Calculated properties

isolated Si adatom on Pd(111) / PBEsol / d_min(adatom–Pd) at the saddle point of the lowest-energy hopping path 2.21 Å / transition-state height above the clean surface's topmost atom, for the lowest-barrier hop 1.54 Å / net atomic charge from Bader analysis at the saddle of the easiest hop 0.96 e / adatom local spin magnetic moment, magnitude, by Hirshfeld analysis at the saddle of the minimum-barrier hop 0.00 μB